Computed values

When an O atom (bonded to 2 In, 1 Ga and 1 Zn; 3.80 Å from the defect) at an O vacancy holding one H (charge -1; as H on metal; the missing O was bonded to 1 In and 3 Zn; nearest metals In at 1.4 Å, Zn at 2.2 Å, Zn at 2.4 Å, Zn at 3.0 Å and In at 3.2 Å) in amorphous InGaZnO4 (a-InGaZnO4) is calculated with r2SCAN meta-GGA (remark: not checked against measurements; a learned potential made the glass; metals trap two of the electrons, and in HSE06 such forms are almost never as stable as charge +1; includes a lasting rearrangement of the glass; without the cell's charged background, about 0.2 eV higher per unit of positive charge; with the core hole its sign may differ), the initial-state O 1s core-level shift (CLS) from the mean O binding energy in the defect-free film is 0.22 eV and the O 1s binding energy shift in the initial-state approximation, relative to the same atom without the defect is 0.01 eV.

We ran r2SCAN meta-GGA on an O atom (bonded to 1 In and 3 Zn; 2.86 Å from the defect) at an O vacancy holding one H (charge +1; as H on metal; the missing O was bonded to 4 Zn; nearest metals Zn at 2.1 Å, Zn at 2.3 Å, Zn at 2.4 Å, Zn at 2.6 Å and Zn at 3.3 Å) in amorphous multicomponent oxide with In, Ga and Zn cations in a mole ratio of 1:1:4 (remark: not checked against measurements; a learned potential made the glass; includes a lasting rearrangement of the glass; without the cell's charged background, about 0.2 eV higher per unit of positive charge; with the core hole its sign may differ) and found that its initial-state O 1s core-level shift (CLS) from the mean O binding energy in the defect-free film is 0.48 eV and its O 1s binding energy shift in the initial-state approximation, relative to the same atom without the defect is 0.02 eV.

We ran r2SCAN meta-GGA on an O atom (bonded to 2 In and 1 Ga; 3.89 Å from the defect) at an O vacancy (charge +2; the missing O was bonded to 1 In, 1 Ga and 2 Zn; nearest metals Zn at 2.1 Å, In at 2.5 Å, Ga at 2.6 Å, Zn at 2.7 Å and Zn at 3.5 Å) in amorphous multicomponent oxide with In, Ga and Zn cations in a mole ratio of 4:2:3 (remark: not checked against measurements; a learned potential made the glass; includes a lasting rearrangement of the glass; without the cell's charged background, about 0.2 eV higher per unit of positive charge; with the core hole its sign may differ) and found that its initial-state O 1s core-level shift (CLS) from the mean O binding energy in the defect-free film is -0.47 eV and its O 1s binding energy shift in the initial-state approximation, relative to the same atom without the defect is -0.28 eV.

We ran r2SCAN meta-GGA on an O vacancy (charge +2) in amorphous multicomponent oxide with In, Ga and Zn cations in a mole ratio of 4:1:1 (remark: not checked against measurements; a learned potential made the glass; without the cell's charged background, about 0.2 eV higher per unit of positive charge; with the core hole its sign may differ; some sites include a lasting rearrangement of the glass) and found that its initial-state O 1s BE shift (avg. over O within 4 Å of the defect vs. same atoms without it, avg. of 16 sites) is 0.21 eV, its initial-state chemical shift of the O 1s binding energy (average for neighbouring O atoms up to 4 Å from the defect, relative to their own defect-free values, lower end of the range over 16 sites) is -0.04 eV and its initial-state O 1s ⟨E_B(with defect) − E_B(without defect)⟩ over the same O atoms within 4 Å of the defect (maximum of 16 sites) is 0.52 eV.

When an O atom (bonded to 3 In and 1 Zn; 2.95 Å from the defect) at an O vacancy (charge +2; the missing O was bonded to 2 In and 2 Zn; nearest metals Zn at 1.9 Å, In at 2.2 Å, In at 2.3 Å, Zn at 2.5 Å and In at 3.6 Å) in amorphous multicomponent oxide with In, Ga and Zn cations in a mole ratio of 3:1:2 is calculated with r2SCAN meta-GGA (remark: not checked against measurements; a learned potential made the glass; without the cell's charged background, about 0.2 eV higher per unit of positive charge; with the core hole its sign may differ), the initial-state O 1s core-level shift (CLS) from the mean O binding energy in the defect-free film is 0.15 eV and the O 1s binding energy shift in the initial-state approximation, relative to the same atom without the defect is 0.34 eV.

We ran r2SCAN meta-GGA on an O atom (bonded to 2 Ga and 2 Zn; 3.51 Å from the defect) at an O vacancy holding one H (charge +1; as H on metal; the missing O was bonded to 1 Ga and 2 Zn; nearest metals Ga at 1.9 Å, Zn at 2.0 Å, Zn at 2.3 Å, In at 3.0 Å and Ga at 3.4 Å) in amorphous multicomponent oxide with In, Ga and Zn cations in a mole ratio of 5:1:3 (remark: not checked against measurements; a learned potential made the glass; without the cell's charged background, about 0.2 eV higher per unit of positive charge; with the core hole its sign may differ) and found that its initial-state O 1s core-level shift (CLS) from the mean O binding energy in the defect-free film is 0.75 eV and its O 1s binding energy shift in the initial-state approximation, relative to the same atom without the defect is 0.01 eV.

We ran r2SCAN meta-GGA on an O atom (bonded to 4 In; 3.20 Å from the defect) at interstitial H (charge -1; as H on metal; nearest metals In at 1.8 Å, In at 1.9 Å, Ga at 2.8 Å, Ga at 3.2 Å and In at 3.5 Å) in In-Ga-O in the amorphous phase (In:Ga at. ratio 3:1) (remark: not checked against measurements; a learned potential made the glass; usually not the lowest form at this charge; without the cell's charged background, about 0.2 eV higher per unit of positive charge; with the core hole its sign may differ) and found that its initial-state O 1s core-level shift (CLS) from the mean O binding energy in the defect-free film is -0.14 eV and its O 1s binding energy shift in the initial-state approximation, relative to the same atom without the defect is 0.02 eV.

We ran r2SCAN meta-GGA on an O atom (bonded to 1 Ga and 2 Zn; 2.59 Å from the defect) at interstitial H (charge -1; as a hydroxyl; nearest metals Ga at 2.3 Å, Zn at 2.6 Å, Ga at 2.7 Å, Zn at 2.9 Å and Zn at 3.3 Å) in amorphous multicomponent oxide with In, Ga and Zn cations in a mole ratio of 1:3:2 (remark: not checked against measurements; a learned potential made the glass; metals trap two of the electrons, and in HSE06 such forms are almost never as stable as charge +1; without the cell's charged background, about 0.2 eV higher per unit of positive charge; with the core hole its sign may differ) and found that its initial-state O 1s core-level shift (CLS) from the mean O binding energy in the defect-free film is -0.64 eV and its O 1s binding energy shift in the initial-state approximation, relative to the same atom without the defect is -0.38 eV.

When an O atom (bonded to 1 In, 1 Ga and 2 Zn; 3.79 Å from the defect) at interstitial H (charge -1; as H on metal; nearest metals Ga at 1.6 Å, Zn at 1.9 Å, Ga at 2.5 Å, Zn at 3.2 Å and Zn at 3.5 Å) in amorphous In-Ga-Zn oxide (In:Ga:Zn = 1:3:6) is calculated with r2SCAN meta-GGA (remark: not checked against measurements; a learned potential made the glass; usually not the lowest form at this charge; without the cell's charged background, about 0.2 eV higher per unit of positive charge; with the core hole its sign may differ), the initial-state O 1s core-level shift (CLS) from the mean O binding energy in the defect-free film is 0.43 eV and the O 1s binding energy shift in the initial-state approximation, relative to the same atom without the defect is -0.13 eV.

We ran r2SCAN meta-GGA on an O atom (bonded to 4 In; 3.25 Å from the defect) at interstitial H (charge -1; as a hydroxyl; nearest metals Zn at 2.3 Å, Zn at 2.5 Å, In at 2.7 Å, In at 2.9 Å and In at 2.9 Å) in amorphous In-Zn oxide (In:Zn = 2:1) (remark: not checked against measurements; a learned potential made the glass; it may ionize in a larger cell; metals trap two of the electrons, and in HSE06 such forms are almost never as stable as charge +1; includes a lasting rearrangement of the glass; without the cell's charged background, about 0.2 eV higher per unit of positive charge; with the core hole its sign may differ) and found that its initial-state O 1s core-level shift (CLS) from the mean O binding energy in the defect-free film is 0.18 eV and its O 1s binding energy shift in the initial-state approximation, relative to the same atom without the defect is 0.12 eV.

We ran r2SCAN meta-GGA on an O atom (bonded to 2 Ga and 1 Zn; 3.09 Å from the defect) at an O vacancy holding one H (charge +1; as H on metal; the missing O was bonded to 2 Ga and 2 Zn; nearest metals Ga at 1.8 Å, Zn at 2.1 Å, Ga at 2.4 Å, Zn at 2.6 Å and Ga at 3.4 Å) in Ga-Zn-O in the amorphous phase (Ga:Zn at. ratio 2:1) (remark: not checked against measurements; a learned potential made the glass; without the cell's charged background, about 0.2 eV higher per unit of positive charge; with the core hole its sign may differ) and found that its initial-state O 1s core-level shift (CLS) from the mean O binding energy in the defect-free film is 0.70 eV and its O 1s binding energy shift in the initial-state approximation, relative to the same atom without the defect is 0.22 eV.

When an O atom (bonded to 4 In; 2.93 Å from the defect) at interstitial H (charge -1; as H on metal; nearest metals In at 1.8 Å, In at 2.1 Å, In at 2.8 Å, In at 2.8 Å and In at 2.8 Å) in amorphous multicomponent oxide with In, Ga and Zn cations in a mole ratio of 10:1:1 is calculated with r2SCAN meta-GGA (remark: not checked against measurements; a learned potential made the glass; usually not the lowest form at this charge; without the cell's charged background, about 0.2 eV higher per unit of positive charge; with the core hole its sign may differ), the initial-state O 1s core-level shift (CLS) from the mean O binding energy in the defect-free film is -0.23 eV and the O 1s binding energy shift in the initial-state approximation, relative to the same atom without the defect is 0.10 eV.

When an O atom (bonded to 2 In and 1 Ga; 3.13 Å from the defect) at interstitial H (charge -1; as a hydroxyl; nearest metals Zn at 2.4 Å, Zn at 2.5 Å, In at 2.8 Å, In at 2.9 Å and In at 2.9 Å) in amorphous In-Ga-Zn oxide (In:Ga:Zn = 2:2:1) is calculated with r2SCAN meta-GGA (remark: not checked against measurements; a learned potential made the glass; metals trap two of the electrons, and in HSE06 such forms are almost never as stable as charge +1; includes a lasting rearrangement of the glass; without the cell's charged background, about 0.2 eV higher per unit of positive charge; with the core hole its sign may differ), the initial-state O 1s core-level shift (CLS) from the mean O binding energy in the defect-free film is 0.10 eV and the O 1s binding energy shift in the initial-state approximation, relative to the same atom without the defect is -0.19 eV.

When an O atom (bonded to 2 In and 1 Zn; to 2 In and 2 Zn without the defect; 2.22 Å from the defect) at an O vacancy (charge +2; the missing O was bonded to 3 In and 1 Zn; nearest metals In at 2.0 Å, In at 2.2 Å, In at 2.6 Å, Zn at 2.8 Å and Zn at 2.9 Å) in In-Zn-O in the amorphous phase (In:Zn at. ratio 1:3) is calculated with r2SCAN meta-GGA (remark: not checked against measurements; a learned potential made the glass; includes a lasting rearrangement of the glass; without the cell's charged background, about 0.2 eV higher per unit of positive charge; with the core hole its sign may differ), the initial-state O 1s core-level shift (CLS) from the mean O binding energy in the defect-free film is 0.00 eV and the O 1s binding energy shift in the initial-state approximation, relative to the same atom without the defect is -0.17 eV.

We ran r2SCAN meta-GGA on an O atom (bonded to 3 In; 3.81 Å from the defect) (the lower in shift of 2 such) at interstitial H (charge -1; as a hydroxyl; nearest metals In at 2.6 Å, In at 2.7 Å, In at 2.8 Å, In at 2.8 Å and In at 3.1 Å) in amorphous In2O3 (a-In2O3) (remark: not checked against measurements; a learned potential made the glass; it may ionize in a larger cell; metals trap two of the electrons, and in HSE06 such forms are almost never as stable as charge +1; includes a lasting rearrangement of the glass; without the cell's charged background, about 0.2 eV higher per unit of positive charge; with the core hole its sign may differ) and found that its initial-state O 1s core-level shift (CLS) from the mean O binding energy in the defect-free film is -0.55 eV and its O 1s binding energy shift in the initial-state approximation, relative to the same atom without the defect is 0.04 eV.

We ran r2SCAN meta-GGA on an O atom (bonded to 1 In and 3 Zn; 3.32 Å from the defect) at interstitial H (charge -1; as H on metal; nearest metals Zn at 1.7 Å, Zn at 1.8 Å, In at 2.8 Å, Zn at 2.9 Å and Zn at 3.1 Å) in In-Zn-O in the amorphous phase (In:Zn at. ratio 1:1) (remark: not checked against measurements; a learned potential made the glass; usually not the lowest form at this charge; without the cell's charged background, about 0.2 eV higher per unit of positive charge; with the core hole its sign may differ) and found that its initial-state O 1s core-level shift (CLS) from the mean O binding energy in the defect-free film is -0.12 eV and its O 1s binding energy shift in the initial-state approximation, relative to the same atom without the defect is 0.04 eV.